Calculated properties

| formula | case | functional | remark | electric quadrupole coupling constant C_Q of the O-17 nucleus [MHz] |
|---|---|---|---|---|
| amorphous InGaZnO4 | O atom (bonded to 2 In and 1 Ga; 2.68 Å from the defect) at an O vacancy (charge 0; the missing O was bonded to 1 In, 1 Ga and 1 Zn; nearest metals In at 1.6 Å, Ga at 1.6 Å, Zn at 2.7 Å, Zn at 3.1 Å and Ga at 3.4 Å) | LAK on r2SCAN geometries | such values missed their lab check; a learned potential made the glass | 4.15 |